Computed values

When monoclinic (P21/c) Hf0.5Zr0.5O2 with Sn on 6.25% of the cation sites (clamped to the polar phase's (111) plane at 0% biaxial strain, in its own lowest orientation, one quasi-random Hf15Zr15Sn2O64 cell) is calculated with HSE06 on r2SCAN+rVV10 geometries (remark: not checked against measurements; the monoclinic phase is strongly distorted), the relative energy (polar Pca2_1 film = 0) is -3.0 meV per formula unit.

When an O atom (bonded to C, and to Al of the surface) of intact adsorbed acetylacetone (enol) on α-Al2O3(0001) after hydroxylation, with 5.1 OH/nm² in terminal and 5.1 OH/nm² in bridging positions (surface concentration Γ = 0.73 nm⁻²) is calculated with r2SCAN ΔSCF on r2SCAN+rVV10 geometries (remark: a bond of the surface opens), the E_B(O 1s) (adsorbate-free surface E_vac = 0, calibrated to one experimental line) is 538.49 eV, the XPS chemical shift of O 1s from the substrate component is 1.97 eV, the O 1s core-level shift excluding final-state screening, relative to the same line of the substrate is 1.90 eV and the final-state (screening) contribution to the O 1s binding energy shift from the substrate line is 0.07 eV.

When the reaction GaCl3(g) → GaCl2* + Cl* (dissociative adsorption; GaCl2 goes to the As atom and Cl to the In atom) at two bonded surface atoms (bare In and bare As) on clean InAs(110) surface (lateral cell area of 1.57 nm²) is calculated with transition-state theory on rev-vdW-DF2//r2SCAN+rVV10 (remark: r2SCAN+rVV10 missed its lab check on barriers), the log10 of the surface reaction rate constant in s⁻¹, starting from the adsorbed state, at 400 °C is 7.2, the log10 of the surface reaction rate constant in s⁻¹, starting from the adsorbed state, at 550 °C is 8.3 and the log10 of the surface reaction rate constant in s⁻¹, starting from the adsorbed state, at 700 °C is 9.0.

We ran r²SCAN on 3C-SiC (F-43m) with Mg on 3.12% of the C sites (1.5×10²¹ cm⁻³) (periodic array of neutral dopants, at the undoped r2SCAN lattice, site symmetry 3m, no spin-orbit coupling) (remark: not checked against measurements; another form is close in energy, and other methods may prefer it) and found that its computed average energy of the dopant-induced band in the gap above E_v is 1.44 eV, its computed low-energy edge of the impurity band in the forbidden gap, measured from the VB top is 1.19 eV, its computed in-gap impurity band top (VBM = 0) is 1.65 eV, its degree of filling of the impurity band in the forbidden gap is 100 %, its proportion of the impurity-induced gap states residing on magnesium is 4 % and its proportion of the impurity-induced gap states on the magnesium atom's nearest neighbours is 40 %.

When the gas-phase dissociative ionization e⁻ + ScCl2(NHtBu) → ScCl(NHtBu) + Cl⁺ + 2 e⁻ is calculated with CCSD(T)//ωB97X-D3(BJ) (remark: not checked against measurements), the minimum energy thermochemically required for the reaction at 0 K is 18.33 eV.

When a rhenium atom occupying a ruthenium lattice site in ruthenium aluminide (RuAl) in Pm-3m (chemical potentials bounded by the elemental phases or spontaneous vacancy formation, competing compounds not considered) is calculated with RPBE on r2SCAN geometries (remark: not checked against measurements), the dissolution energy of Re from bulk Re (Ru-rich) is 1.22 eV and the dissolution energy of Re from bulk Re (Al-rich) is -0.04 eV.

We ran GGA-PBEsol on B grain-boundary diffusion in fcc Ir along the Σ5 (210)[001] symmetric tilt boundary (remark: the same calculation in r2SCAN missed its lab check) and found that its Q = E_f + E_m along [001] (E_f = 0 if no defect must form) is 1.63 eV, its Q = E_f + E_m along [1-20] (E_f = 0 if no defect must form) is 2.11 eV, its minimum activation energy over directions, referenced to bulk diffusion is -0.87 eV and its activation energy in the easiest direction minus the bulk value, plus the segregation energy is -2.78 eV.

We ran r²SCAN on a hydrogen interstitial defect adjacent to an aluminum atom occupying a gallium lattice site in gallium nitride (GaN) (μ_tot(q = 0) = 1 μB, μ_tot(q = -1) = 0 μB) (remark: one charge is never the lowest (negative U); the pair isn't bound at some charges; such energies were too low in their lab check) and found that its vertical defect-to-conduction-band transition energy, initial charge -1 is 1.79 eV and its vertical emission energy for radiative hole capture at charge state -1 is 0.57 eV.

When the band of the O-H stretch of weakly hydrogen-bonded OH bonded to Si (the higher in wavenumber of 2 such; 2 modes per cell) at the reacting site after the step O-H* + HfCp2Me2 → O-Hf(C5H5)2Me* + CH4 on (101) surface of α-cristobalite SiO2 with 4.9 Q³ silanols/nm² (A_cell = 1.6 nm²) is calculated with rev-vdW-DF2 (remark: such values missed their lab check in r2SCAN+rVV10; the product may have lower forms), the intensity-weighted centroid of the harmonic frequencies is 3577 cm^-1.

When an yttrium atom occupying a zirconium lattice site adjacent to a silicon atom occupying a zirconium lattice site in monoclinic zirconia in P21/c (charge 0, spin 1/2, about C1 symmetry, nucleus: O with 3 Zr at 2.12 to 2.27 Å and 1 O at 2.18 Å, with the most spin) is calculated with PBEsol on HSE06 geometries (remark: a lower, rearranged state exists), the Fermi contact hyperfine coupling a_iso of ¹⁷O is -21.2 MHz, the electron–nuclear dipolar coupling constant T for ¹⁷O (A∥ = A_iso + 2T) is -79.0 MHz, the ¹⁷O quadrupole coupling constant is -7.61 MHz and the net unpaired spin inside the atomic Voronoi polyhedron is 0.514 electrons.

When magnesium diffusion by exchange with a vacancy in rhodium aluminide (RhAl) in Pm-3m (substitutional on the Al site, paired with V_Al) is calculated with PBEsol on r2SCAN geometries (remark: the same calculation in r2SCAN missed its lab check), the diffusion activation energy at constant vacancy concentration is 2.21 eV.

We ran r²SCAN on an O atom (neighbours Ga at 1.84 Å (which has 3 O), Zn at 1.88 Å (3 O), Zn at 1.97 Å (4 O); 2.92 Å from the defect) at an O vacancy holding one H (charge 0; as H on metal; the missing O was bonded to 3 Ga; nearest metals Ga at 2.2 Å, Ga at 2.3 Å, Ga at 2.4 Å, Ga at 2.7 Å and Zn at 3.0 Å) in a-Ga-Zn-O (cation ratio Ga:Zn = 2:1) (remark: not checked against measurements; a learned potential made the glass; this form is never the stable one in HSE06) and found that its A_iso(¹⁷O) is -60.3 MHz, its smallest-magnitude principal value of the ¹⁷O hyperfine tensor is -43.5 MHz, its intermediate-magnitude principal component of the oxygen-17 hyperfine interaction is -44.0 MHz and its principal value of A(¹⁷O) with the largest magnitude is -93.3 MHz.

We ran HSE06 at r2SCAN's lattice on B on C's site next to interstitial H in 3C-SiC in F-43m (3C polytype, charge 0, C2v symmetry, local vibrational mode: the 3rd highest of 3, in a phonon gap) (remark: its lab check passed, but had no case like this) and found that its harmonic frequency ω is 727 cm^-1.

We ran GGA-PBEsol on a cluster of 5 Ru atoms on the bare monoclinic WO3(001) surface (most stable configuration found, no reaction with the surface) (remark: the same calculation in r2SCAN+rVV10 missed its lab check) and found that its energy released per atom when isolated adatoms aggregate into the cluster (positive if exothermic) is 1.18 eV, its E_detach (one atom to an isolated adatom) is 1.63 eV, its E/atom above the bulk metal is 2.20 eV, its E_b/n relative to isolated gas-phase atoms (positive = bound) is 5.57 eV and its energy required to break up into separate 3- and 2-atom clusters on the surface is 3.12 eV.

When Fe on N's site in Ta2N in P-31m (the lowest of the inequivalent sites) is calculated with optB86b-vdW on r2SCAN geometries (remark: not checked against measurements), the E_sol(Fe) vs. bulk Fe and N2 is 6.10 eV.

When adsorbed PH on Co/Si-terminated CoSi2(110) is calculated with r2SCAN+rVV10//rev-vdW-DF2 (remark: the same calculation in rev-vdW-DF2 missed its lab check), the formation energy w.r.t. PH3(g) + H2(g) is -1.07 eV.

When an F atom (bonded to 2 Hf of the surface; accepting an H bond from O) of reacted hexafluorobutadiene (split into F (on Hf) and C4F5 (on O)) on hydroxylated (-111) surface of monoclinic HfO2 (2.3 terminal OH/nm², 2.3 bridging OH/nm², 2.3 H2O/nm²) (surface concentration Γ = 0.76 nm⁻²) is calculated with PBEsol ΔSCF on r2SCAN+rVV10 geometries (remark: its lab check passed, but had no case like this; other products may be lower), the E_B(F 1s) (adsorbate-free surface E_vac = 0, calibrated to one experimental line) is 689.66 eV.

When NH2 adsorbed on AlN(10-10), with one NH2 on each top Al and one H on each top N (coverage 1.08 per nm², intact) is calculated with HSE06-D3//r2SCAN+rVV10 (remark: not checked against measurements), the adsorbate binding energy E_b (more negative = stronger binding) is -0.32 eV.

When V_O + 2 H near the amorphous HfO2/amorphous SiO2 interface, model 2 (1.0 Å from interface 1 on the amorphous HfO2 side) is calculated with r²SCAN (remark: one site in one model; a metastable level in HSE06; the same calculation in HSE06 missed its lab check), the (+2/+1) charge transition level above the VBM of amorphous HfO2 is 3.83 eV and the (+1/0) charge transition level above the VBM of amorphous HfO2 is 0.92 eV.

We ran ωB97X-D3(BJ) on gaseous Sn(C2H5)2 and found that its permanent electric dipole moment (μ) is 0.60 D.

When a C atom (bonded to H, 2 C and Co; one of 2 alike) of intact adsorbed CoCp(CO)2 on clean Al(111) (surface concentration Γ = 0.91 nm⁻²) is calculated with r2SCAN+rVV10 (remark: partly dissociated, with a bond stretched by over 18%), the r(C-H) is 1.08 Å, the shortest C–C bond is 1.41 Å, the max. C-C bond distance is 1.45 Å, the r(C-Co) is 2.28 Å and the z − z(top heavy atom of the adsorbate-free surface) is 3.7 Å.

When the etch step (*Ge)GeI3 → *GeI + GeI2(g) (GeI2 leaving; once the site has reacted with 2 HI) on Ge(100)-(2×1), with one H on each dimer atom (1.28 nm² cell) is calculated with HSE06-D3(BJ)//r2SCAN+rVV10 (remark: not checked against measurements; may include the relief of strain in an etched pit), the ΔE_r with products still adsorbed is 0.32 eV.

When an ordered alloy with As on 1 of 8 P sites in indium phosphide (InP) in F-43m (electrically neutral F-43m cell of In8P7As, tensile test along [111], fully relaxed apart from the imposed strain) is calculated with GGA-PBEsol, the true tensile stress at 15% strain is 11.9 GPa, the true tensile stress at 17.5% strain is 12.2 GPa, the true tensile stress at 18.8% strain is 11.9 GPa and the true tensile stress at 20% strain is 11.5 GPa.

We ran r2SCAN+rVV10 on a short-circuited capacitor of tetragonal P4mm PbZr0.5Ti0.5O3(001) with O-terminated IrO2(101) electrodes (11 cation planes thick, ending in (Zr,Ti)O2, ordered alloy, rutile IrO2 strained to fit the film, abrupt single-domain model, at the interface that the polarization points toward) (remark: not checked against measurements; the electrode is strained by up to 5.9%; an electrode reconstructed; the film reconstructed here) and found that its interface distance d from the film's terminal cations to the electrode's first atomic layer is 1.62 Å, its out-of-plane buckling of the electrode's atomic layer adjacent to the film is 0.36 Å, its area-normalized Bader charge of the adjacent half-electrode is -2.31 e/nm², its ⟨q_Bader⟩ of the film's outermost O atoms is -1.21 e and its maximum vertical offset Δz of the film's O from its outermost cations (positive toward the electrode) is 0.53 Å.

When Be on Zr's site in rock-salt ZrN in Fm-3m is calculated with GGA-PBEsol (remark: not checked against measurements), the Ω_rel is -3.9 Å3, the dE_f/dε for biaxial strain in the (001) plane, tension positive is 106 meV/% and the ∂E_form/∂ε for [100] uniaxial loading with free lateral relaxation, tensile strain positive is 45 meV/%.

When substitutional Cl at the O site in low-density amorphous InGaZnO4 (ρ = 5.24 g/cm³) (on a threefold-coordinated O site with Ga (1.82, 1.89 Å) and Zn (2.03 Å) neighbors in the pristine host) is calculated with HISS (remark: a learned potential made the glass; not checked against measurements; one site in one model), the Fermi level, counted upwards from the conduction band minimum, at which the ion takes two electrons and parts into a neutral O vacancy and a distant ion (charge +1) is 0.65 eV.

When HCOOH* → CHOH* + O* on Ru(0001) with 1.3 2,3-dimethylbutadiene molecules per nm² preadsorbed (1.59 nm² cell, dmbd: 2,3-dimethylbutadiene) is calculated with harmonic transition-state theory on optB88-vdW//rev-vdW-DF2 (remark: the same calculation in rev-vdW-DF2 missed its lab check on clean surfaces' barriers; an adsorbed state may be short-lived), the log10 of the reverse rate coefficient in s⁻¹ per surface site at 300 °C, for unit coverages of the reacting species is 2.7.

We ran PW6B95-D3(BJ)//ωB97X-D3(BJ) on the reactant complex of the gas-phase protolysis Ni(tmeda)ClF + HF → Ni(tmeda)F2 + HCl (triplet; tmeda: tetramethylethylenediamine) (remark: not checked against measurements) and found that its H_rel (298 K, separated reactants as zero) is -71.6 kJ mol⁻¹.

We ran HSE on He_i migration in gallium arsenide (GaAs) (path: the lowest for long-range travel, charge 0) (remark: the same calculation in r2SCAN missed its lab check) and found that its lowest principal value of the elastic dipole difference, saddle point minus orientation-averaged ground state (positive = expansive) is -1.9 eV, its ΔP_2 (ΔP_1 ≤ ΔP_2 ≤ ΔP_3), principal values of the saddle-point elastic dipole minus the orientation-averaged ground-state dipole, positive = expansive is 2.9 eV and its largest eigenvalue of ΔP_ij = P_ij(saddle) − ⟨P_ij(ground state)⟩ averaged over orientations (positive for lattice expansion) is 2.9 eV.

We ran rev-vdW-DF2 on Rh(PF3) adsorbed on Rh(111) precovered with 6.0 P per nm² (1.01 nm² cell) and found that its minimum bond length from adsorbed-species rhodium to surface phosphorus is 2.28 Å, its shortest rhodium-rhodium bond from adsorbate to surface is 2.74 Å, its length of the Rh–P bond in the adsorbed state is 2.18 Å and its length of the F–P bond in the adsorbed state is 1.58 Å.

When a Ga atom (bonded to 4 O; 3.80 Å from the defect) at an O vacancy (charge 0; the missing O was bonded to 3 Ga; nearest metals Ga at 1.5 Å, Ga at 1.6 Å, Ga at 2.6 Å, Ga at 3.5 Å and Zn at 3.5 Å) in amorphous In-Ga-Zn oxide (In:Ga:Zn = 1:4:1) is calculated with r²SCAN (remark: such values missed their lab check; a learned potential made the glass), the ⁷¹Ga quadrupolar coupling constant C_Q is 11.0 MHz and the asymmetry η_Q of the quadrupole coupling tensor is 0.62.

We ran GGA-PBEsol on the band of the bend of OH bonded to Hf and two La (the 4th highest in wavenumber of 4 such; one mode per cell) at the reacting site before the step O-HfCl3* + H2O → O-HfCl2(OH)* + HCl (earlier: HfCl4 binds at O-H and loses Cl as HCl) on hydroxylated hexagonal La2O3(0001), with 10.0 OH per nm² (1.2 nm² cell) (remark: not checked against measurements; one of several forms of this termination; less sure, as it couples to atoms that were held) and found that its out-of-plane IR intensity per cell is 6.3 km/mol.